{"compound": "Hg2In4O2SeS4Cl2", "space_group": "P1, no. 1", "method": "r2SCAN+rVV10", "compression modulus [GPa]": 32}
{"compound": "BaSr3In6Ga2Ge15", "space_group": "R3", "method": "r2SCAN meta-GGA", "compression modulus [GPa]": 48}
{"compound": "Ba2AgF8", "space_group": "Immm, no. 71", "method": "r2SCAN meta-GGA", "compression modulus [GPa]": 48}
{"compound": "Hf6O", "space_group": "R-3, no. 148", "method": "r2SCAN meta-GGA", "compression modulus [GPa]": 135}
{"compound": "AgSbTe", "space_group": "C2/m, no. 12", "method": "r2SCAN+rVV10", "compression modulus [GPa]": 36}
{"compound": "Cs2Cd4ZnSnSe8", "space_group": "C2/c, no. 15", "method": "r2SCAN+rVV10", "compression modulus [GPa]": 32}
{"compound": "ZnNiO2", "space_group": "P4/mmm, no. 123", "method": "r2SCAN+U", "compression modulus [GPa]": 203}
{"compound": "ordered CdSe0.2S0.8", "space_group": "R3m, no. 160", "method": "r2SCAN+rVV10", "compression modulus [GPa]": 61}
{"compound": "Na8Li(CN2)3(N3)3", "space_group": "Pm-3m, no. 221", "method": "r2SCAN meta-GGA", "compression modulus [GPa]": 39}
{"compound": "BaIr2O6", "space_group": "P-31m, no. 162", "method": "r2SCAN meta-GGA", "compression modulus [GPa]": 96}
{"compound": "BaOs4B4", "space_group": "P42/n, no. 86", "method": "r2SCAN meta-GGA", "compression modulus [GPa]": 240}
{"compound": "Zn2InOF5", "space_group": "Cmmm, no. 65", "method": "r2SCAN+rVV10", "compression modulus [GPa]": 128}
{"compound": "Sc4Mo5C9", "space_group": "P63/mmc, no. 194", "method": "r2SCAN meta-GGA", "compression modulus [GPa]": 264}
{"compound": "Be5O2N2", "space_group": "P63/mmc, no. 194", "method": "r2SCAN meta-GGA", "compression modulus [GPa]": 221}
{"compound": "Ga2Te5 (digallium pentatelluride)", "space_group": "I4/m, no. 87", "method": "r2SCAN+rVV10", "compression modulus [GPa]": 24}
{"compound": "NiGeO3", "space_group": "Pnma, no. 62", "method": "r2SCAN+U", "compression modulus [GPa]": 153}
{"compound": "NiV2O6 (nickel(II) metavanadate)", "space_group": "P21/c, no. 14", "method": "r2SCAN+U", "compression modulus [GPa]": 126}
{"compound": "BaMgPt2O6", "space_group": "Pnma, no. 62", "method": "r2SCAN meta-GGA", "compression modulus [GPa]": 134}
{"compound": "Cd2In3GaGe2N8", "space_group": "P1, no. 1", "method": "r2SCAN meta-GGA", "compression modulus [GPa]": 156}
{"compound": "MgBeGe2As4", "space_group": "I-4", "method": "r2SCAN meta-GGA", "compression modulus [GPa]": 67}
{"compound": "tetragonal yttrium oxide fluoride", "method": "r2SCAN meta-GGA", "compression modulus [GPa]": 136}
{"compound": "CaTeO3", "space_group": "P63mc", "method": "r2SCAN meta-GGA", "compression modulus [GPa]": 55}
{"compound": "YSb3Te7Se2", "space_group": "C2221, no. 20", "method": "r2SCAN meta-GGA", "compression modulus [GPa]": 21}
{"compound": "Fe2RuTe3Se3", "space_group": "P212121, no. 19", "method": "r2SCAN+rVV10", "compression modulus [GPa]": 119}